Within PBEsol on HSE06 bands+SOC, LiZrPtIn (No. 216) (+1% equibiaxial strain in (001)) is found to have a directionally averaged electron mobility at 300 K of 36.88 cm2/V·s, a mean mobility of electrons parallel to the strained plane at T = 300 K of 36.96 cm2/V·s, an electron drift mobility at 300 K, perpendicular to the strain plane of 36.72 cm2/V·s, a directionally averaged hole mobility at 300 K of 36.70 cm2/V·s, an in-plane averaged hole mobility μh (strained plane, T = 300 K) of 34.76 cm2/V·s and a hole mobility μh normal to the plane of strain at 300 K of 40.58 cm2/V·s.

Within DFT-PBEsol, HfZrTiN₃ (No. 164) is found to have a second-order elastic constant C33 of 455.6 GPa, a second-order elastic constant C44 of 205.9 GPa, a Poisson's ratio (Voigt–Reuss–Hill average) of 0.243, a speed of sound (longitudinal, polycrystalline) of 7.410 km/s, a shear sound speed (polycrystalline) of 4.319 km/s and a Debye temperature (elastic) of 644.1 K.

epsilon-iron (shear strain of +0.75% between the [0001] and [11̄00] directions) was studied in DFT-r2SCAN, where its minimum optical phonon frequency ω_min at the Γ point (imaginary modes negative) equals 244.3 cm^-1.

Sr₃Co₂O₆ (No. 139) was studied in PBEsol+DMFT, where its largest screened d-shell local moment in the paramagnetic phase equals 3.611 μ_B and its instantaneous d-shell moment (maximum over sites) equals 3.656 μ_B.